According to DD-RSH-CAM, Mnᵢ in sinoite (disilicon dinitride oxide) has a d_min(Mn–O), q = +2 of 2.22 angstrom, a d_min(Mn–O), q = +1 of 2.21 angstrom, a d_min(Mn–O), q = 0 of 2.28 angstrom, a d_min(Mn–O), q = -1 of 2.35 angstrom and a d_min(Mn–N), q = -3 of 2.14 angstrom.
At the HSE06 level, Mn on Ga's site in α-Ga2O3 in R-3c shows a d_min(Mn–O), q = +2 of 1.84 angstrom, a Mn off-site displacement, q = +2 of 0.19 angstrom, a d_min(Mn–O), q = +1 of 1.87 angstrom, a Mn off-site displacement, q = +1 of 0.12 angstrom, a d_min(Mn–O), q = 0 of 1.89 angstrom and a Mn off-site displacement, q = 0 of 0.04 angstrom.